Q: What does r2SCAN give for an O atom (bonded to 2 In and 1 Ga; 3.67 Å from the defect) at an O vacancy (charge 0; the missing O was bonded to 2 In and 1 Ga; nearest metals In at 1.5 Å, In at 1.8 Å, Ga at 2.2 Å, In at 3.6 Å and Ga at 3.7 Å) in amorphous In-Ga-Zn oxide (In:Ga:Zn = 3:2:1) (remark: not checked against measurements; a learned potential made the glass; the structure isn't a minimum in HSE06; with the core hole its sign may differ)?
A: The initial-state O 1s binding-energy shift (relative to its element's mean in the defect-free film) is -0.70 eV and the initial-state O 1s binding-energy shift (relative to the same atom without the defect) is 0.22 eV.

Q: What does r²SCAN+rVV10 give for the reaction P-O + H2S → P-SH + H-O of one molecule with one P-O bond in borophosphosilicate glass (BPSG) with 3 B and 2 P atoms per 14 Si atoms (Si28B6P4O75 cell) (one 1.58 Å P–O bond chosen for a low transition state, attacked P bonded to 4 O, leaving O bonded to 1 P and 1 Si at 131° to the bond, in the product) (remark: the glass is a bond-switching model)?
A: The Bader charge of the attacked P is 3.35 e, the Bader charge of the leaving O is -1.51 e, the Bader charge of the molecule's S is -0.40 e and the Bader charge of the transferred H is 0.69 e.

Task: estimate the HISS result for an O vacancy in amorphous In-Ga-Zn oxide (In:Ga:Zn = 2:1:3) (mean over sites) (remark: a learned potential made the glass; not checked against measurements; leaves out sites that trap nothing, so probably too deep for the whole film; some of its traps are shallow in r2SCAN, and may ionise in a larger cell).
Answer: transition level below conduction band (+2/0) -0.02 eV

Q: What does ωB97M-V//ωB97X-D3(BJ) give for the gas-phase ligand exchange NbH3F2 + SiH4 → NbH4F + SiH3F (remark: not checked against measurements; the saddle lies below the separated products)?
A: The activation enthalpy at 298 K (from separated reactants, singlet path) is 86.7 kJ/mol.

Task: estimate the rev-vdW-DF2 result for the reaction H2O2* → 2 OH* on Rh(111) precovered with 1.3 hfac per nm² (1.57 nm² cell, hfac: hexafluoroacetylacetonate) (remark: this method missed its lab check on clean surfaces' barriers; any barrier to entering the layer is left out; the saddle is mainly another motion than the bond's breaking).
Answer: energy of the transition state relative to the gas-phase reactant -1.01 eV

Task: estimate the r²SCAN+rVV10 result for the etch step (*C)3Si• + SF6(g) → (*C)3SiF + SF5(g) (the dangling bond taking F from SF6) on 4H-SiC(0001), with one H on each top Si atom (0.98 nm² cell) (remark: on the hexagonally stacked one of this polytype's two terraces).
Answer: Si-F distance at the transition state (a bond that the reaction forms) 2.46 Å, F-S distance at the transition state (a bond that the reaction breaks) 1.72 Å and lower bound on the transition state's imaginary frequency 369 cm-1

Task: estimate the PBEsol result for the band of the Si-H stretch of SiH bonded to three Si (one mode per cell) at the reacting site after the step SiH2Cl2(g) → SiHCl2* + H* (at an adatom and the nearest rest atom (bare Si and bare Si)) on clean Si(111) 2×2 adatom reconstruction (1.5 nm² supercell) (remark: not checked against measurements; the product may have lower forms).
Answer: infrared intensity (per cell, field normal to the surface) 3.5 km/mol

Task: estimate the ωB97X-D3(BJ) result for the PtClF5···TiCl3F product complex formed by gas-phase ligand exchange between PtF6 and TiCl4 (2S+1 = 3).
Answer: entropy at 298 K and 1 bar relative to the separated reactants -142.0 J/(mol K), F-Ti distance (additional bond between the two reactants) 2.10 Å, F-Cl distance (additional bond between the two reactants) 4.07 Å, F-Cl Mayer bond order (additional bond between the two reactants) 0.17, total Hirshfeld charge on the first reactant's atoms -0.28 e and net spin population on the first reactant's atoms 0.80

Q: What does ωB97M-V/SMD//B3LYP-D4 give for the second transition state in the aqueous cleavage of the Si-N bond of SiF3-NHSi(OH)3 (a cluster model of silicon nitride) by F⁻ (3 further explicit waters, etchant at 1 mol/L, associative path; at this point: Si-O forms)?
A: The Si-N Wiberg bond order (bond to the leaving group) is 0.67, the intrinsic atomic orbital charge on the central Si is 1.98 e, the intrinsic atomic orbital charge on the leaving N is -1.20 e and the Si-O Wiberg bond order (forming bond) is 0.12.

Task: estimate the transition-state theory on HSE06-D3(BJ)//r²SCAN+rVV10 result for the etch step (*O)3SiF + PF5(g) → (*O)2SiF2 + *OPF4 (PF5 breaking the Si-O back bond) on amorphous SiO2 with 4.1 OH per nm² (at the Si that starts bonded to F at 1.58, O at 1.60, O at 1.61 and O at 1.63 Å, whose 1.60 Å bond breaks, 1.45 nm² cell) (remark: r2SCAN+rVV10 missed its lab check on barriers; one patch of a glass that a learned potential made; one site of one small amorphous model; the reference surface relaxed to a lower form; the surface is metastable, as it has a lower form).
Answer: log10 of the rate of crossing the barrier in s⁻¹ (from the gas at 1 Torr, per free site, 25 °C) -17.1, log10 of the rate of crossing the barrier in s⁻¹ (from the gas at 1 Torr, per free site, 250 °C) -9.9, log10 of the rate of crossing the barrier in s⁻¹ (from the gas at 1 Torr, per free site, 600 °C) -5.9, log10 of the rate constant of crossing the barrier in s⁻¹ (from the adsorbed state, 25 °C) -12.8, log10 of the rate constant of crossing the barrier in s⁻¹ (from the adsorbed state, 250 °C) -2.9 and log10 of the rate constant of crossing the barrier in s⁻¹ (from the adsorbed state, 600 °C) 2.4

Q: What does r²SCAN+rVV10 on rescaled r²SCAN geometries give for migration of the sulfur interstitial in Ru (P63/mmc) (remark: not checked against measurements; the small cell strains the interstitial, raising its energy; the small cell strains the saddle, raising its energy)?
A: The migration barrier for diffusion within the (001) plane (without zero-point energy) is 0.92 eV and the migration barrier for diffusion within the (001) plane (with zero-point energy from r2SCAN) is 0.90 eV.

Q: What does ωB97M-V/C-PCM//B3LYP-D4 give for H3PO4-induced rupture of the Zn–O bond of Zn(OH)(H2O)2–OZn(OH)(H2O)2 in aqueous medium (cluster representing an oxide of In, Ga, Zn or Sn, like IGZO or ITO) (3 additional explicit waters, etchant concentration 1 mol/L, via initial coordination of the entering group to the metal) (remark: this method missed its lab check; the metal has fewer neighbors than in many solids, so may react far more easily than its film; the metal may hold too few waters; ωB97M-V's barriers on metals are below measured ones; forms with a further bridge, which can be much lower, were left out)?
A: The Gibbs energy barrier at 25 °C (largest rise from the reactants or any minimum reached first) is 30.1 kJ/mol and the log10 of the Eyring rate per bond in s⁻¹ (25 °C, 1 mol/L of etchant) is 7.5.

Q: What does DD-RSH-CAM give for cobalt incorporated on the hafnium sublattice in HfO2 (P42/nmc) (remark: this method missed its lab check on levels)?
A: The emission width at 300 K (electron capture at charge -1) is 0.78 eV.

Task: estimate the r2SCAN result for interstitial phosphorus in zinc-blende GaP (charge 0, Cs symmetry, atom: the defect's P, with 1 P and 1 Ga as neighbours).
Answer: bond angle P-P-Ga 116 degrees

Q: What does ωB97M-V//ωB97X-D3(BJ) give for the gas-phase protolysis MoOCl3 + HCOOH → MoO(HCOO)Cl2 + HCl (remark: this method missed its lab check on activation energies)?
A: The activation enthalpy at 298 K (from separated reactants, doublet path) is -13.0 kJ/mol.

Task: estimate the LC-ωPBE-D3(BJ)/SMD//B3LYP-D4 result for Si-Si scission by F⁻(aq) (Si model cluster: SiF3-SiH2OH) (3 additional explicit water molecules, 1 M etchant, associative mechanism) (remark: this method missed its lab check).
Answer: Gibbs energy of the product complex relative to the separated reactants (25 °C) -137.8 kJ/mol